Computed values

Q: What does ωB97M-V/SMD//B3LYP-D4 give for the Ge(OH)3-SnH3 cluster model of GeSn in the second intermediate state of germanium–tin bond scission by OH⁻ in water (3 further explicit waters, etchant at 1 mol/L, associative path; at this point: with the bond broken and a new group on the center)?
A: The charge of the central Ge in Knizia's intrinsic atomic orbital scheme is 1.77 e and the net atomic charge of the leaving Sn from IAO population analysis is -0.09 e.

Task: estimate the ωB97M-V/SMD//B3LYP-D4 result for the intermediate in the aqueous cleavage of the Ge-Ge bond of GeH2(GeH3)-GeH3 (a cluster model of germanium) by NH2O⁻ (3 further explicit waters, etchant at 1 mol/L, direct path with no adduct; at this point: with the bond broken and a new group on the center).
Answer: charge of the central Ge in Knizia's intrinsic atomic orbital scheme 0.67 e, net atomic charge of the leaving Ge from IAO population analysis -0.42 e and bond order (Wiberg) of the new Ge–O linkage 0.67

Task: estimate the ωB97M-V/SMD//B3LYP-D4 result for the intermediate in the aqueous cleavage of the Ge-Si bond of GeH(SiH3)(OH)-SiH3 (a cluster model of SiGe) by F⁻ (3 further explicit waters, etchant at 1 mol/L, direct path with no adduct; at this point: with the bond broken and a new group on the center).
Answer: charge of the central Ge in Knizia's intrinsic atomic orbital scheme 1.04 e, net atomic charge of the leaving Si from IAO population analysis -0.28 e and bond order (Wiberg) of the new Ge–F linkage 0.56

Task: estimate the ωB97M-V/SMD//B3LYP-D4 result for the third transition state in the aqueous oxidation of the Ge-Si bond of Ge(SiH3)3-SiH3 (a cluster model of SiGe) by HO2⁻ (3 further explicit waters, etchant at 1 mol/L, multistep oxidation; at this point: Ge-O forms and O-O breaks).
Answer: charge of the central Ge in Knizia's intrinsic atomic orbital scheme -0.57 e, net atomic charge of the leaving Si from IAO population analysis 1.03 e and WBI(Ge–O, forming) 0.11

Q: What does ωB97M-V/SMD//B3LYP-D4 give for the second intermediate in the aqueous cleavage of the Ge-Ge bond of GeH2(GeH3)-GeH3 (a cluster model of germanium) by F⁻ with NH4⁺ (3 further explicit waters, etchant at 1 mol/L, its parts already together, direct path with no adduct; at this point: with the bond broken and a new group on the center)?
A: The charge of the central Ge in Knizia's intrinsic atomic orbital scheme is 0.70 e and the net atomic charge of the leaving Ge from IAO population analysis is -0.41 e.

Q: What does ωB97M-V/SMD//B3LYP-D4 give for the fourth intermediate in the aqueous cleavage of the Ge-Sn bond of GeF3-SnH3 (a cluster model of GeSn) by HF (3 further explicit waters, etchant at 1 mol/L, associative path; at this point: with the bond broken and a new group on the center)?
A: The charge of the central Ge in Knizia's intrinsic atomic orbital scheme is 1.94 e, the net atomic charge of the leaving Sn from IAO population analysis is 0.03 e and the bond order (Wiberg) of the new Ge–O linkage is 0.70.

Task: estimate the ωB97M-V/SMD//B3LYP-D4 result for the second transition state in the aqueous cleavage of the Ge-Si bond of Ge(SiH3)(OH)2-SiH3 (a cluster model of SiGe) by H2F3⁻ (3 further explicit waters, etchant at 1 mol/L, direct path with no adduct; at this point: 2 H transfers).
Answer: charge of the central Ge in Knizia's intrinsic atomic orbital scheme 1.39 e and net atomic charge of the leaving Si from IAO population analysis -0.11 e

Task: estimate the ωB97M-V/SMD//B3LYP-D4 result for the third transition state in the aqueous cleavage of the Ge-Ge bond of Ge(GeH3)(SiH3)(OH)-GeH3 (a cluster model of SiGe) by HF2⁻ (3 further explicit waters, etchant at 1 mol/L, direct path with no adduct; at this point: 2 H transfers).
Answer: charge of the central Ge in Knizia's intrinsic atomic orbital scheme 0.98 e and net atomic charge of the leaving Ge from IAO population analysis -0.28 e

Task: estimate the ωB97M-V/SMD//B3LYP-D4 result for the third transition state in the aqueous cleavage of the Ge-Si bond of Ge(SiH3)(OH)2-SiH3 (a cluster model of SiGe) by water (helped by ethylenediamine) (3 further explicit waters, etchant at 1 mol/L, associative path; at this point: H transfer).
Answer: charge of the central Ge in Knizia's intrinsic atomic orbital scheme 1.29 e and net atomic charge of the leaving Si from IAO population analysis -0.04 e

Q: What does ωB97M-V/SMD//B3LYP-D4 give for the second intermediate in the aqueous cleavage of the Ge-Si bond of Ge(SiH3)(OH)2-SiH3 (a cluster model of SiGe) by F⁻ (3 further explicit waters, etchant at 1 mol/L, associative path; at this point: with the bond broken and a new group on the center)?
A: The charge of the central Ge in Knizia's intrinsic atomic orbital scheme is 1.34 e, the net atomic charge of the leaving Si from IAO population analysis is -0.27 e and the bond order (Wiberg) of the new Ge–F linkage is 0.55.

Q: What does ωB97M-V/SMD//B3LYP-D4 give for the GeH3-SnH3 cluster model of GeSn at the second transition state of germanium–tin bond scission by OH⁻ in aqueous medium (3 further explicit waters, etchant at 1 mol/L, direct path with no adduct; at this point: H transfer)?
A: The charge of the central Ge in Knizia's intrinsic atomic orbital scheme is 0.79 e and the net atomic charge of the leaving Sn from IAO population analysis is 0.27 e.

Task: estimate the ωB97M-V/SMD//B3LYP-D4 result for the second intermediate in the aqueous cleavage of the Ge-H bond of Ge(SiH3)(OH)2-H (a cluster model of SiGe) by F⁻ (3 further explicit waters, etchant at 1 mol/L, associative path; at this point: with the bond broken and a new group on the center).
Answer: charge of the central Ge in Knizia's intrinsic atomic orbital scheme 1.33 e, net atomic charge of the leaving H from IAO population analysis -0.54 e and bond order (Wiberg) of the new Ge–F linkage 0.54

Task: estimate the ωB97M-V/SMD//B3LYP-D4 result for the second intermediate in the aqueous cleavage of the Ge-Si bond of GeH3-SiH3 (a cluster model of SiGe) by F⁻ (3 further explicit waters, etchant at 1 mol/L, direct path with no adduct; at this point: with the bond broken and a new group on the center).
Answer: charge of the central Ge in Knizia's intrinsic atomic orbital scheme 0.85 e and net atomic charge of the leaving Si from IAO population analysis -0.29 e

Q: What does ωB97M-V/SMD//B3LYP-D4 give for the second transition state in the aqueous cleavage of the Ge-Ge bond of Ge(GeH3)(OH)2-GeH3 (a cluster model of germanium) by NH3 (3 further explicit waters, etchant at 1 mol/L, direct path with no adduct; at this point: H transfer)?
A: The charge of the central Ge in Knizia's intrinsic atomic orbital scheme is 1.30 e and the net atomic charge of the leaving Ge from IAO population analysis is -0.11 e.

Q: What does ωB97M-V/SMD//B3LYP-D4 give for the second intermediate in the aqueous cleavage of the Ge-Sn bond of Ge(OH)3-SnH3 (a cluster model of GeSn) by F⁻ (3 further explicit waters, etchant at 1 mol/L, associative path; at this point: with the bond broken and a new group on the center)?
A: The charge of the central Ge in Knizia's intrinsic atomic orbital scheme is 1.83 e, the net atomic charge of the leaving Sn from IAO population analysis is -0.16 e and the bond order (Wiberg) of the new Ge–F linkage is 0.62.

Task: estimate the ωB97M-V/SMD//B3LYP-D4 result for the third transition state in the aqueous cleavage of the Ge-Si bond of Ge(SiH3)(OH)2-SiH3 (a cluster model of SiGe) by water (helped by F⁻) (3 further explicit waters, etchant at 1 mol/L, associative path; at this point: 2 H transfers).
Answer: charge of the central Ge in Knizia's intrinsic atomic orbital scheme 1.30 e and net atomic charge of the leaving Si from IAO population analysis -0.11 e

Q: What does ωB97M-V/SMD//B3LYP-D4 give for the second transition state in the aqueous oxidation of the Ge-Si bond of GeF3-SiH3 (a cluster model of SiGe) by HO2⁻ (3 further explicit waters, etchant at 1 mol/L, multistep oxidation; at this point: Ge-O forms and O-O breaks)?
A: The charge of the central Ge in Knizia's intrinsic atomic orbital scheme is 1.09 e, the net atomic charge of the leaving Si from IAO population analysis is 1.02 e and the WBI(Ge–O, forming) is 0.41.

Task: estimate the ωB97M-V/SMD//B3LYP-D4 result for the third transition state in the aqueous cleavage of the Ge-Si bond of Ge(SiH3)(OH)2-SiH3 (a cluster model of SiGe) by F⁻ with NH4⁺ (3 further explicit waters, etchant at 1 mol/L, its parts already together, associative path; at this point: 2 H transfers).
Answer: charge of the central Ge in Knizia's intrinsic atomic orbital scheme 1.37 e and net atomic charge of the leaving Si from IAO population analysis 0.03 e

Q: What does ωB97M-V/SMD//B3LYP-D4 give for transition state 3 of the GeH2(OH)-SnH3 + HF2⁻ reaction in water (Ge–Sn scission pathway, cluster model of GeSn) (3 further explicit waters, etchant at 1 mol/L, direct path with no adduct; at this point: H transfer)?
A: The charge of the central Ge in Knizia's intrinsic atomic orbital scheme is 1.23 e and the net atomic charge of the leaving Sn from IAO population analysis is 0.14 e.

Task: estimate the ωB97M-V/SMD//B3LYP-D4 result for the third transition state in the aqueous oxidation of the Ge-Si bond of Ge(SiH3)(OH)2-SiH3 (a cluster model of SiGe) by H2O2 (3 further explicit waters, etchant at 1 mol/L, multistep oxidation; at this point: Ge-O forms, O-O breaks and 2 H transfers).
Answer: charge of the central Ge in Knizia's intrinsic atomic orbital scheme 0.45 e, net atomic charge of the leaving Si from IAO population analysis 1.02 e and WBI(Ge–O, forming) 0.14

Q: What does ωB97M-V/SMD//B3LYP-D4 give for the third transition state in the aqueous cleavage of the Ge-Ge bond of GeH2(OH)-GeH3 (a cluster model of germanium) by HF (3 further explicit waters, etchant at 1 mol/L, associative path; at this point: 2 H transfers)?
A: The charge of the central Ge in Knizia's intrinsic atomic orbital scheme is 1.27 e and the net atomic charge of the leaving Ge from IAO population analysis is -0.36 e.

Task: estimate the ωB97M-V/SMD//B3LYP-D4 result for the Ge(OH)3-SiH3 cluster model of SiGe in the second intermediate state of germanium–silicon bond scission by OH⁻ in water (3 further explicit waters, etchant at 1 mol/L, associative path; at this point: with the bond broken and a new group on the center).
Answer: charge of the central Ge in Knizia's intrinsic atomic orbital scheme 1.76 e and net atomic charge of the leaving Si from IAO population analysis -0.26 e

Q: What does ωB97M-V/SMD//B3LYP-D4 give for the intermediate in the aqueous cleavage of the Ge-Ge bond of GeH(GeH3)(OH)-GeH3 (a cluster model of germanium) by water (3 further explicit waters, in pure water, direct path with no adduct; at this point: with the bond broken and a new group on the center)?
A: The charge of the central Ge in Knizia's intrinsic atomic orbital scheme is 1.01 e and the net atomic charge of the leaving Ge from IAO population analysis is -0.30 e.

Q: What does ωB97M-V/SMD//B3LYP-D4 give for the second transition state in the aqueous cleavage of the Ge-Ge bond of GeH(SiH3)2-GeH3 (a cluster model of SiGe) by water (3 further explicit waters, in pure water, direct path with no adduct; at this point: H transfer)?
A: The charge of the central Ge in Knizia's intrinsic atomic orbital scheme is 0.44 e and the net atomic charge of the leaving Ge from IAO population analysis is -0.17 e.